| Compound | Case | Theory | Remark | log10 of the equilibrium fractional coverage by the intact molecule at 250 °C, ignoring reactions |
|---|---|---|---|---|
| a-SiO2 (4.1 OH/nm²) | tricarbonyl(1,3-cyclohexadiene)ruthenium adsorbed on a full inhibitor layer of butylphosphonic acid (bound by BuPO3H2 + OH* → PC4H10O3* + H2O; 3.4 per nm²), less one molecule per cell,, surface cell area 1.45 nm², p = 10 Pa | transition-state theory on optB88-vdW//r²SCAN+rVV10 | not checked against measurements; one patch of a glass that a learned potential made; the slab has a lower form; with estimated vibrations | -4.3 |
| clean Ru(0001) surface | bis(ethylcyclopentadienyl)ruthenium adsorbed on a full inhibitor layer of ethanol (bound by EtOH → C2H5O* + ½ H2; 5.7 per nm²), surface cell area 1.57 nm², p = 10 Pa | transition-state theory on rev-vdW-DF2//r²SCAN+rVV10 | not checked against measurements; with estimated vibrations | -9.9 |